{"compound": "(10-10) face of β-Si3N4 with 4.5 × 10¹⁴ NH2/cm² and 4.5 × 10¹⁴ NH/cm²", "system": "recoil ejection of N from the surface, PKA: N with 3 N–Si bonds to the surface, depth from topmost atom: 2.70 Å, E_PKA = 17.59 eV, direction: outward normal, cell: 1.32 nm², temperature: 0 K, one trajectory", "method": "r²SCAN molecular dynamics", "potential energy change at 47.71 fs [eV]": 13.17, "potential energy change at 59.71 fs [eV]": 13.80, "potential energy change at 71.71 fs [eV]": 14.17}
{"compound": "wurtzite GaN", "space_group": "P63mc", "system": "In on Ga's site next to Mn on Ga's site, charge -1, spin 5/2, about Cs symmetry, nucleus: Ga with 4 N at 1.91 to 1.96 Å, 3.23 Å from the atom with the most spin, mean of 2 alike", "method": "r²SCAN on HSE06 geometries", "⁶⁹Ga quadrupole coupling constant [MHz]": -11.3, "Voronoi atomic spin population ρ [electrons]": 0.008}
{"compound": "amorphous-phase As2Se3", "system": "reaction Se-Se + H2O → Se-OH + H-Se of one molecule with one Se-Se bond, single bond picked as typical, 2.31 Å, attacked Se with Se/As neighbour counts 1/1, leaving Se with Se/As counts 1/1, angle 103° to the bond", "method": "PBE0-D3(BJ) on r²SCAN+rVV10 geometries", "remark": "barely checked against measurements; a learned potential made the glass; other bonds change too; probably about 0.2 eV too low, to judge by coupled cluster on molecules", "transition state energy E_TS (referenced to the free gas and pristine glass) [eV]": 1.54, "energy barrier relative to the most stable pre-reaction complex at the bond [eV]": 2.11}
{"compound": "monoclinic ZrO2", "space_group": "#14", "system": "substitutional mercury impurity at the zirconium site (HgZr), charge -1, spin 1/2, about C1 symmetry, nucleus: O with 3 Zr at 2.15 to 2.24 Å and 1 Hg at 2.32 Å, 2.66 Å from the atom with the most spin", "method": "r²SCAN on HSE06 geometries", "remark": "this charge is never the stable one; in a test radical the isotropic part was over 25% off the all-electron value", "¹⁷O Fermi contact term [MHz]": -25.2, "¹⁷O anisotropic HFCC A_aniso (A∥ = A_iso + 2A_aniso) [MHz]": -16.8}
{"compound": "vapor-phase ligand metathesis of BCl2CH3 with Al(CH3)3 giving BCl(CH3)2 and Al(CH3)2Cl", "method": "ωB97M-V//ωB97X-D3(BJ)", "remark": "not checked against measurements", "activation enthalpy at 298 K relative to the separated reactants on the singlet surface [kJ/mol]": -10.3}
{"compound": "the reaction Ni(iPr-amd)2* → Ni(iPr-amd)* + iPr-amd* on Al-terminated NiAl(100)", "system": "iPr-amd: N,N'-diisopropylacetamidinate", "method": "harmonic transition-state theory on optB88-vdW//rev-vdW-DF2", "remark": "the same calculation in rev-vdW-DF2 missed its lab check on barriers; an adsorbed state has a lower form, perhaps behind a barrier; the path may rise further; only an estimate, as no saddle converged", "log₁₀ of the forward rate constant k_f (s⁻¹) at 200 °C": 8.1, "log₁₀ of the forward rate constant k_f (s⁻¹) at 300 °C": 8.8, "log₁₀ of the forward rate constant k_f (s⁻¹) at 400 °C": 9.3}
{"compound": "2 added F at a regular Si-Si bond near the Si4O5N2/Si(001) interface", "system": "d_int = 0.1 Å (in a-Si4O5N2, from interface #2)", "method": "HISS", "remark": "one site in one model; one charge is only metastable; the same calculation in HSE06 missed its lab check", "energy of the +2/0 charge transition level above the valence-band maximum of silicon [eV]": -0.40}
{"compound": "zircon-type ZrSiO4", "system": "phosphorus-aluminum pair (PSi–AlSi), global-minimum configuration found for each charge state", "method": "r²SCAN", "remark": "not checked against measurements", "lowest eigenvalue of the elastic dipole tensor in charge state 0 (positive for lattice expansion) [eV]": 3.4, "median of the three elastic dipole tensor eigenvalues for the defect with charge 0 (positive when the crystal tends to expand) [eV]": 3.4, "maximum eigenvalue of the elastic dipole tensor P_ij for q = 0 (positive = expansive) [eV]": 6.1}
{"compound": "dangling bond on an As atom bonded to two Ga and one Al, close to the interface of As-terminated GaAs(001) with Al2O3", "system": "1.0 Å into the GaAs from interface 2, the lower As-terminated (001) face of GaAs against Al2O3, total charge 0, reaction: As-H + H2O → As-OH + H2", "method": "HSE", "remark": "one path at one site in one model; not checked against measurements", "IS energy vs. isolated neutral passivated site + H2O(g) [eV]": 0.17, "E_FS relative to isolated neutral passivated site + H2O(g) [eV]": 0.00}
{"compound": "free-standing (010) slab of polar orthorhombic (Pca21) Hf0.5Zr0.5O2 with 6 cation layers", "system": "polar axis c, Hf and Zr in alternate planes, 2×1 cell, bare, doped with 1 Ge for Hf per 53 Å² cell, dopants in the outermost cation layer", "method": "r²SCAN on r²SCAN+rVV10 geometries", "remark": "the same calculation in r2SCAN+rVV10 missed its lab check", "E_seg of Ge from mid-film, negative = favorable [eV per Ge]": -0.620}
{"compound": "amorphous In-Zn oxide (In:Zn = 5:1)", "system": "In atom (bonded to 5 O; to 6 O without the defect; 3.60 Å from the defect) at interstitial H (charge -1; as a hydroxyl; nearest metals In at 2.4 Å, Zn at 2.5 Å, In at 2.7 Å, In at 2.9 Å and In at 2.9 Å)", "method": "HSE06 on r²SCAN geometries", "remark": "such values missed their lab check, which had only other elements; a learned potential made the glass; it may ionize in a larger cell; metals trap two of the electrons, and in HSE06 such forms are almost never as stable as charge +1; the sign means little, as η is near 1", "C_Q (e²qQ/h) of ¹¹⁵In [MHz]": 96}
{"compound": "gas-phase dissociative electron attachment e⁻ + GeCl3(hfac) → GeCl2(hfac)⁻ (rearranged) + Cl", "system": "hfac: hexafluoroacetylacetonato", "method": "B2GP-PLYP-D3(BJ)//ωB97X-D3(BJ)", "remark": "not checked against measurements", "thermochemical reaction threshold ΔE(0 K) [eV]": -0.64}
{"compound": "zinc-blende ZnS", "system": "interstitial nitrogen (N(i)) diffusion, path: the lowest for long-range travel, charge -1", "method": "r²SCAN", "remark": "a rival form or path lies close; not checked against measurements", "lowest eigenvalue of the saddle-point elastic dipole tensor relative to the orientation-averaged ground state (positive for lattice expansion) [eV]": -4.0, "middle eigenvalue of ΔP = P_saddle − ⟨P_ground state⟩, with ⟨ ⟩ the average over orientations (positive for lattice expansion) [eV]": 1.2, "ΔP_max, largest principal elastic dipole of the transition state after subtracting the orientation-averaged ground-state dipole (positive for dilatation of the crystal) [eV]": 4.3}
{"compound": "ZnO (hexagonal, P63mc) with 6.25% Bi occupancy on the Zn site (2.6×10²¹ cm⁻³)", "system": "neutral dopants on a regular lattice, r2SCAN cell of the dopant-free crystal, SOC off", "method": "TASK on r²SCAN geometries", "remark": "not checked against measurements", "mean energy of the Bi p level in the conduction band above the valence band edge [eV]": 4.55, "bottom of the Bi p level in the conduction band (above the valence band edge) [eV]": 3.86, "upper bound of the Bi p resonance in the conduction band above the VBM [eV]": 5.51, "filling of the conduction-band Bi p level [%]": 0.0, "share on Bi of the Bi p level in the conduction band [%]": 38}
{"compound": "the second intermediate in the aqueous cleavage of the Si-N bond of SiF3-NHSi(NH2)3 (a cluster model of silicon nitride) by F⁻", "system": "3 further explicit waters, etchant at 1 mol/L, associative path; at this point: adduct", "method": "ωB97M-V/SMD//B3LYP-D4", "WBI of the Si–N bond to the leaving group": 0.62, "partial charge on the central Si from IAO population analysis [e]": 1.94, "intrinsic atomic orbital (IAO) charge of the departing nitrogen [e]": -1.18, "Wiberg bond index of the newly formed Si–O bond": 0.34}
{"compound": "a free-standing (001) film of 6 cation layers cut from monoclinic (P21/c) ZrO2", "system": "2×1 cell, bare, doped with 1 Ca for Zr and 1 O vacancy per 54 Å² cell, dopants in the middle layers", "method": "r²SCAN+rVV10", "remark": "not checked against measurements; the doped film is only metastable; the k-mesh can miss a band edge", "IP (surface with the higher vacuum level) [eV]": 8.14, "E_vac − E_VBM at the surface with the lower E_vac [eV]": 7.70, "depth of the conduction band minimum below the higher of the two surface vacuum levels [eV]": 4.30, "electron affinity of the surface with the lower vacuum level [eV]": 3.86, "calculated energy gap (counting any surface states) [eV]": 3.84}
{"compound": "HfZrO4", "space_group": "#7", "system": "yttrium-tungsten pair (YZr–WHf), polar orthorhombic phase, Hf and Zr in alternate (001) planes, charge -1, spin 1, about C1 symmetry, nucleus: Hf with 7 O at 2.05 to 2.24 Å, 3.52 Å from the atom with the most spin", "method": "HSE", "remark": "hardly checked against measurements for such a metal; the isotropic part lacks core polarization", "¹⁷⁷Hf Fermi contact hyperfine interaction [MHz]": 5.49, "¹⁷⁷Hf anisotropic hyperfine parameter b (A∥ = a + 2b) [MHz]": 0.31}
{"compound": "free-standing (010) slab of polar orthorhombic (Pca21) HfO2 with 6 cation layers", "system": "polarization axis c, -1.5% applied biaxial strain, adsorbate-free", "method": "one-shot HSE06 on r²SCAN+rVV10 orbitals and geometries", "remark": "not checked against measurements; it may have no barrier to the lower form; only metastable", "surface energy σ (mean of both faces, relative to the equally strained crystal) [J/m^2]": 1.97, "total energy minus that of the strain-free bulk P21/c structure [meV per cation]": 619.2}
{"compound": "lone Rh adatom at a step of Nb(110) whose edge runs along a close-packed row", "method": "transition-state theory on PBEsol", "remark": "the same calculation in r2SCAN+rVV10 missed its lab check on barriers", "hopping rate per path for step descent at 25 °C [s⁻¹]": 2.7e-11, "hopping rate per path for step descent at 100 °C [s⁻¹]": 1e-06, "hopping rate per path for step descent at 250 °C [s⁻¹]": 0.17, "hopping rate per path for step descent at 400 °C [s⁻¹]": 130}
{"compound": "hydroxyl-terminated MgO(111) slab (13.1 bridging OH/nm²) that has adsorbed 4.4 HCl/nm²", "system": "reaction HCl(g) → HCl(surface, split or whole), in-plane supercell area: 0.92 nm2", "method": "RPBE//r²SCAN+rVV10", "remark": "not checked against measurements; a rebuilt layer, which a real surface needn't reach", "mean ΔE_rxn from zero up to this coverage [eV]": -0.37, "incremental reaction energy, averaged from 2.2 per nm² up to this coverage [eV]": -0.22}
{"compound": "α-cristobalite SiO2(101) with 4.9 F per nm²", "system": "ligand transfer F* + Zn(acac)2 → acac* + ZnF(acac), which hands acac to a top Si atom (originally bonded to 3 O and 1 F), 1.63 nm² cell", "method": "rev-vdW-DF2//r²SCAN+rVV10", "remark": "not checked against measurements", "adsorption energy before reaction (negative if bound) [eV]": -0.46, "net reaction energy including product desorption, relative to the separated reactants [eV]": 0.89}
{"compound": "Al7BN8", "space_group": "#8", "system": "substitutional palladium impurity at the aluminum site (PdAl), ordered compound, not a random alloy, Wyckoff site 4b, 4 × N at d_avg = 1.90 Å", "method": "DD-RSH-CAM", "shortest Pd–N bond length, q = 0 [Å]": 2.03, "Δr(Pd) from the lattice site, q = 0 [Å]": 0.33, "shortest Pd–N bond length, q = -1 [Å]": 2.12, "Δr(Pd) from the lattice site, q = -1 [Å]": 0.22, "shortest Pd–N bond length, q = -2 [Å]": 2.10, "Δr(Pd) from the lattice site, q = -2 [Å]": 0.44}
{"compound": "Ta2AlC", "space_group": "P63/mmc", "system": "La migration by the vacancy mechanism, on Al's site, paired with a vacancy of Al", "method": "PBEsol on r²SCAN geometries", "remark": "the same calculation in r2SCAN missed its lab check; an upper bound", "activation energy of diffusion at a fixed vacancy concentration [eV]": 0.16}
{"compound": "TaB2", "space_group": "#191", "system": "substitutional nickel impurity at the tantalum site (NiTa)", "method": "RPBE on r²SCAN geometries", "remark": "not checked against measurements", "solution energy of Ni relative to bulk Ni and bulk Ta [eV]": 1.04}